Computed values

## LaCoSi2 (Cmcm)
HSE06 results
near-Fermi-level density of states (DOS, window half-width ≈ 0.2 eV): 0.361 states/eV per atom
spin polarisation in the vicinity of the Fermi level: 4.90 %
largest local magnetic moment (spin contribution): 1.067 μ_B